First-principles data

We ran r2SCAN+rVV10 on B₂NSb [P6̄m2, No. 187] and found that its ΔE_f is 1.61 eV atom⁻¹. We ran PBE+U on YAgMnO4 [Pbcm] and found that its ΔE_f is -2.19 eV atom⁻¹. We ran DFT-PBEsol on CoFeNi [P3m1, No. 156] and found that its ΔE_f is 0.04 eV atom⁻¹. When SrCdSi₃ [I4mm, No. 107] is calculated with DFT-PBE, the ΔE_f is -0.08 eV atom⁻¹. We ran vdW-DF2 on CuBiO2 [P4mm] (remark: doubtful: it includes the strain energy of another functional's geometry) and found that its ΔE_f is -0.89 eV atom⁻¹. When Ba₃PdCrO₆ [C2/c, No. 15] is calculated with PBE+U, the ΔE_f is -2.35 eV atom⁻¹. When ordered W₀.₂₅Mo₀.₇₅Se₂ [P6̄m2, No. 187] is calculated with r2SCAN+rVV10, the ΔE_f is -0.72 eV atom⁻¹. When Ta₃WSi₈ [Immm, No. 71] is calculated with MACE-MPA-0 (machine-learned potential), the ΔE_f is -0.39 eV atom⁻¹. We ran r2SCAN+rVV10 on InGa₄AlSb₆ [Cm, No. 8] (remark: doubtful: it includes the strain energy of another functional's geometry) and found that its ΔE_f is -0.19 eV atom⁻¹. We ran r2SCAN+rVV10 on MoSn₂Te₆ [C2/m, No. 12] (remark: doubtful: it includes the strain energy of another functional's geometry) and found that its ΔE_f is -0.11 eV atom⁻¹. We ran MACE-MPA-0 (machine-learned potential) on MgAg6P4 [P-6m2] and found that its ΔE_f is 0.13 eV atom⁻¹. We ran PET-OMAD-S+D3(BJ) (machine-learned potential) on In4Ga4SSe7 [P3m1] and found that its ΔE_f is -0.47 eV atom⁻¹. When ScAl₂GaO₆ [R3, No. 146] is calculated with DFT (LDA) (remark: doubtful: it includes the strain energy of another functional's geometry), the ΔE_f is -3.17 eV atom⁻¹. We ran SCAN on Hf2TiWN4 [P2/m] (remark: doubtful: it includes the strain energy of another functional's geometry) and found that its ΔE_f is -1.44 eV atom⁻¹. We ran DFT (LDA) on InGaSe2 [P-6m2] and found that its ΔE_f is -0.51 eV atom⁻¹. We ran SCAN on InAl₂PAs₂ [Imm2, No. 44] (remark: doubtful: it includes the strain energy of another functional's geometry) and found that its ΔE_f is -0.53 eV atom⁻¹.